First-principles data

Q: What does harmonic transition-state theory on optB88-vdW//rev-vdW-DF2 give for the step in which adsorbed NH3 and adsorbed F react to give adsorbed NH2 and adsorbed HF on Rh(211) (remark: the same calculation in rev-vdW-DF2 missed its lab check on barriers; a lower minimum lies just before the saddle)?
A: The log10 of the forward rate constant in s⁻¹ (200 °C, per site at unit coverages) is 4.9, the log10 of the forward rate constant in s⁻¹ (300 °C, per site at unit coverages) is 6.1 and the log10 of the forward rate constant in s⁻¹ (400 °C, per site at unit coverages) is 7.0.

Task: estimate the LDA on r2SCAN+rVV10 geometries result for a vacuum-separated ZrO2 (111) slab containing 5 cation planes and constructed from the non-centrosymmetric orthorhombic structure (space group Pca2_1) (polar axis c, with 1 × (O replaced by 2 Cl) on each face per 46 Å² cell) (remark: not checked against measurements).
Answer: energy of the crystal that it was cut from relative to the bulk monoclinic (P21/c) phase 40.1 meV per cation